Q: What does DFT (r2SCAN) give for an In atom (with a share of the trapped electrons; neighbours O at 2.06, 2.20 and 2.25 Å; nearest metal Zn at 2.48 Å; 4.01 Å from the defect) at interstitial H (charge -1; as a hydroxyl; nearest metals Zn at 2.2 Å, Zn at 2.4 Å, In at 2.8 Å, Ga at 2.9 Å and Zn at 3.1 Å) in amorphous InGaZnO4 (remark: not checked against measurements; a learned potential made the glass; metals trap two of the electrons, and in HSE06 such forms are almost never as stable as charge +1; includes a lasting rearrangement of the glass; without the cell's charged background, about 0.2 eV higher per unit of positive charge; with the core hole its sign may differ)?
A: The In 1s XPS binding energy shift (initial-state approximation) referenced to the mean of all In sites in the defect-free film is -0.07 eV and the initial-state ΔBE(In 1s) vs. the same atom without the defect is 0.26 eV.